At the r²SCAN+SOC level, intermetallic Ti3Ir2Zn3 (P-62m, #189) shows a DOS within ~0.4 eV of EF of 0.576 states/eV per atom. At the hybrid DFT (HSE06) level, a manganese-for-copper substitution in intermetallic PtAgCuAl3 (Pmm2, #25) (1 in 4) shows a DOS within ~0.4 eV of EF of 0.357 states/eV per atom, a spin polarisation of the electronic states near the Fermi level of -4.34 %, a net spin magnetization integrated over the cell of 3.84 μ_B and a largest on-site spin moment of 4.108 μ_B. At the mBEEF level, intermetallic YCu4Al2 (I4/mmm, #139) shows a DOS within ~0.4 eV of EF of 0.348 states/eV per atom. At the DFT (PBEsol) level, a carbon-for-nitrogen substitution in molybdenum nickel nitride Mo3Ni2N (P4132, #213) (1 in 4) (remark: doubtful: the average over energy may be far from the value at the Fermi level itself, and can even change the other way) shows a DOS within ~0.4 eV of EF of 0.681 states/eV per atom. According to r²SCAN+SOC, the calcium platinum oxide CaPt2O4 (P42/mmc, #131) has a DOS within ~0.4 eV of EF of 0.524 states/eV per atom. At the hybrid DFT (HSE06) level, an iodine-for-tellurium substitution in yttrium nickel telluride Y5Ni2Te (Fmmm, #69) (1 in 4) shows a DOS within ~0.4 eV of EF of 0.699 states/eV per atom. According to DFT (PBEsol), a copper-for-silver substitution (next to 10 Ag) in intermetallic ScAg5 (P4/mmm, #123) (1 in 20) has a DOS within ~0.4 eV of EF of 0.443 states/eV per atom. At the hybrid DFT (HSE06) level, Mg5GaSn (P4/mmm) (remark: doubtful) shows a DOS within ~0.4 eV of EF of 0.232 states/eV per atom. At the DFT (r2SCAN) level, ordered W0.75Mo0.25N (Pmn21, #31) shows a DOS within ~0.4 eV of EF of 0.519 states/eV per atom. According to vdW-DF3-opt1, RuRh7 (Fm-3m) has a DOS within ~0.4 eV of EF of 1.322 states/eV per atom. At the DFT-LDA level, a hafnium-for-zirconium substitution (12-fold site) in zirconium nickel silicide Zr3Ni4Si4 (Immm, #71) (1 in 9) shows a DOS within ~0.4 eV of EF of 0.414 states/eV per atom. According to hybrid DFT (HSE06), intermetallic W2Ru2Cu3Ni (Fmmm, #69) has a DOS within ~0.4 eV of EF of 0.479 states/eV per atom, a Hill-averaged shear modulus GH of 62.41 GPa, a Hill Young's modulus EH of 172.6 GPa, a mixing enthalpy with respect to P4/mmm WRuNi2 and P4/mmm WRuCu2 of 8.028 meV/atom, a Poisson's ratio (Hill) of 0.383 and a longitudinal wave velocity of the polycrystalline aggregate of 5.015 km s⁻¹. At the DFT (r2SCAN) level, a neutral vacant chromium site in chromium nitride Cr3N2 (R-3c, #167) (40-atom cell) (remark: doubtful: the cells may be in different spin or electronic states, so their differences needn't come from the stated change) shows a DOS within ~0.4 eV of EF of 0.564 states/eV per atom. According to DFT (PBEsol), intermetallic Rh2PdAl3 (P4/mmm, #123) has a DOS within ~0.4 eV of EF of 0.332 states/eV per atom. According to r²SCAN+SOC, neutral antisite silver on the indium sublattice (next to 3 Ag, 3 Au, 3 In and 2 Ni) in intermetallic NiAuAgIn2 (P3m1, #156) (30-atom cell) has a DOS within ~0.4 eV of EF of 0.473 states/eV per atom. According to DFT (PBEsol), TiWCo4Ru2Al4 (Pmm2) has a DOS within ~0.4 eV of EF of 0.574 states/eV per atom, a spin polarisation of the electronic states near the Fermi level of 16.95 %, a largest on-site spin moment of 0.925 μ_B and a mixing enthalpy with respect to Pmmm TiWRu6Al4 and Pmmm TiWCo6Al4 of 0.782 meV/atom. At the hybrid DFT (HSE06) level, intermetallic AuCu3Zn4 (P4/mmm, #123) shows a DOS within ~0.4 eV of EF of 0.210 states/eV per atom. At the DFT (r2SCAN) level, the calcium copper arsenide CaCu4As2 (R-3m, #166) shows a DOS within ~0.4 eV of EF of 0.196 states/eV per atom. At the DFT-LDA level, intermetallic Ru4IrCo5 (P3m1, #156) shows a DOS within ~0.4 eV of EF of 1.089 states/eV per atom, a spin polarisation of the electronic states near the Fermi level of -14.87 % and a largest on-site spin moment of 1.559 μ_B. According to HISS, a niobium-for-cobalt substitution in cobalt silicide Co3Si (P63/mmc, #194) (1 in 18) has a DOS within ~0.4 eV of EF of 0.321 states/eV per atom. According to OFR2, L12 MnNi3 has a DOS within ~0.4 eV of EF of 0.931 states/eV per atom, a spin polarisation of the electronic states near the Fermi level of 7.28 % and a largest on-site spin moment of 3.337 μ_B. When it is measured, the ordered moment is 3.2 μB (for Mn, ordered alloy). According to EV93, a gold-for-copper substitution (next to 7 Cu, 2 Ni and 3 Zn) in intermetallic NiCu7Zn4 (P-1, #2) (1 in 14) has a DOS within ~0.4 eV of EF of 0.342 states/eV per atom. At the hybrid DFT (HSE06) level, a zinc-for-copper substitution in francium copper fluoride Fr2CuF6 (Fm-3m, #225) (1 in 4) (remark: doubtful: the cells may differ in a second way, such as a distortion that only some of them made, so their differences needn't come from the stated change) shows a DOS within ~0.4 eV of EF of 0.004 states/eV per atom. According to vdW-DF, a neutral S vacancy (site 7 of 7) in Nb2Mo2S7Se (P3m1) (36-atom cell) has a DOS within ~0.4 eV of EF of 0.384 states/eV per atom. According to rev-vdW-DF2, an aluminum-for-boron substitution in T2-phase Ta5B2Ge (25% Al) has a DOS within ~0.4 eV of EF of 0.403 states/eV per atom. At the DFT (r2SCAN) level, a neutral Ge-on-Au antisite (next to 6 Sb) in Au4GeSb3 (Pm-3m) (32-atom cell) (remark: doubtful) shows a DOS within ~0.4 eV of EF of 0.458 states/eV per atom. According to DFT-LDA, the (11-20) facet of scandium sulfide ScS (P63/mmc, #194) (3.6 Å film) has a DOS within ~0.4 eV of EF of 0.656 states/eV per atom. At the DFT (r2SCAN) level, Sc5SbTe5 (P-1, #2) shows a DOS within ~0.4 eV of EF of 0.430 states/eV per atom. According to rev-vdW-DF2, an iron-for-platinum substitution (site 1 of 4) in cobalt platinum nickel silicide CoPt4Ni3Si8 (Pm, #6) (1 in 8) has a DOS within ~0.4 eV of EF of 0.283 states/eV per atom. At the BEEF-vdW level, intermetallic W7Cr6 (R-3m, #166) shows a DOS within ~0.4 eV of EF of 1.038 states/eV per atom. At the LAK level, Fe2PtPdSiGe (P4mm, #99) shows a DOS within ~0.4 eV of EF of 0.609 states/eV per atom, a spin polarisation of the electronic states near the Fermi level of -51.97 % and a largest on-site spin moment of 2.538 μ_B. According to MS-B86bl, the titanium germanide Ti3Ge (I4/mmm, #139) has a DOS within ~0.4 eV of EF of 1.055 states/eV per atom.